Simulation summary

Compound	Space group	Case	Functional	Remark	Result
Cu2CdHfSe2Te2	Fmm2	-	PET-MAD-S 1.6 (machine-learned potential)	without LO-TO splitting	ω_max(Γ) 233 1/cm
Pt3Se4Te2	#8	at 4.5 GPa	r2SCAN+D3(BJ)	-	distance from platinum to the furthest atom in its first coordination sphere 2.627 Å; relative volume change -7.058 %
Li2SnF6	P-31m	-	LDA+U	-	cell volume per atom 10.2 Å³ per atom
RaMoF6	#166	+2% biaxial (11-20) strain at constant perpendicular cell length	hybrid DFT (HSE06)	-	net magnetic moment μ 0.25 μB/atom